Calculated properties

r2SCAN run on HfO₂ in Pca2₁, #29, O-site vacancy, O site with 4 Hf ligands, mean bond length 2.18 Å, net spin moment 0 μB when the charge is +2 and 1 μB when it is +1, metastable geometry at charge +1 (remark: such values missed their lab check) finished: PL band width W(0 K) for electron capture by the +2 state = 0.46 eV, emission bandwidth at 0 K for hole capture by a center of charge +1 = 0.47 eV
HSE06 run on 4H-SiC, F dopant on a C site, C site with quasi-cubic stacking, spin magnetic moments of 1 μB in the 0 charge state and 0 μB in the -1 charge state, with the -1 state in a metastable atomic configuration (remark: such values missed their lab check) finished: emission bandwidth at 0 K for hole capture by a center of charge -1 = 0.45 eV
HSE06 run on β-Si₃N₄ in P6₃/m, #176, Nb dopant on a Si site, overall spin moment 1 μB when the defect charge is 0, 2 μB when it is -1 (remark: such values missed their lab check) finished: PL band width W(0 K) for electron capture by the 0 state = 0.52 eV, emission bandwidth at 0 K for hole capture by a center of charge -1 = 0.52 eV